formula	symmetry	case	functional	atomic volume [Å³ per atom]
RuHfBa$_2$O$_6$	Fm-3m	ε_[001] = +0.75%, uniaxial	MACE-MPA-0 (machine-learned potential)	14
GeSi$_5$N$_8$	I-4	(001) biaxial strain, ε = -0.8%	SevenNet-l3i5 (machine-learned potential)	10
MnCo$_2$Fe$_3$	P4/mmm	(001) biaxial strain, ε = -2%	PBE	11
VSe2	Pa-3	at 3 GPa	SevenNet-l3i5 (machine-learned potential)	19